monoclinic Ca2RuSi2 (space group C2/m, no. 12), (010) slab, 8.5 Å thick film | DFT-PBEsol | surface energy per unit area: 1.3 J/m2
In6TeS2Se3, substitutional Cl on the Se site (Cl_{Se}) (site 1 of 3) in a sheet, x_Cl = 16.7% | DFT-r2SCAN | distance between the outermost atomic planes: 5.691 Å | average distance from the dopant site to its 3 nearest neighbors: 2.751 Å | areal strain based on area per atom: 0.739 %